Calculated properties

gas-phase reaction Ni(dmamp)2 + HF → NiF(dmamp) + Hdmamp, dmamp: 1-dimethylamino-2-methyl-2-propoxo by transition-state theory on ωB97M-V//PBE0-D3(BJ) (remark: not checked against measurements; the saddle lies below the separated products; a ground state's spin is unsure; spin-contaminated; the reactants first form a complex; the products need a change of spin; the barrier from the reactants' complex may be much higher) -> log10 of the reaction frequency per molecule (s⁻¹) in 100 Pa of co-reactant at 200 °C 6.1, log10 of the reaction frequency per molecule (s⁻¹) in 100 Pa of co-reactant at 300 °C 5.6, log10 of the reaction frequency per molecule (s⁻¹) in 100 Pa of co-reactant at 400 °C 5.1